Simulation summary

HSE06 run on double perovskite IrLuBa2O6 finished: theoretical band-gap energy = 0.79 eV
r2SCAN+rVV10 run on In2CoTe4 (I-42m) finished: magnetic moment per atom = 0.00 μB/atom
r²SCAN run on ZrY2P3 (I4/mmm) finished: ħω_p (intraband, unscreened) = 4.39 eV, lowest plasmon energy = 17.13 eV, absorptance averaged over the solar spectrum in the opaque limit = 59 %, luminous transmittance T_lum for a 10 nm thin film = 42 %, width of the hyperbolic frequency range = 0.00 eV, mean interband ε″ (800–2500 nm) = 5.0
r²SCAN run on AgCu4Pd (F-43m) finished: mean atomic volume = 13.1 Å^3/atom
r2SCAN+SOC run on monoclinic KH2PO4 (P21) finished: VB spin splitting = 0.00 meV, SOC-induced conduction-band spin splitting = 0.00 meV
r²SCAN run on Sr2Pd3AuAs4 (P-4m2) finished: incompressibility = 93 GPa
r2SCAN+U run on V2LuO6 (P-1) finished: electric field gradient Vzz at Lu = 14.3 ×10²¹ V/m², quadrupole asymmetry parameter for lutetium = 0.38, absolute value of the nuclear quadrupole coupling constant of lutetium = 1208 MHz, highest ν_NQR(Lu) = 255 MHz
r²SCAN run on CoCrTa (Imma) finished: D(EF) = 0.91 per eV per atom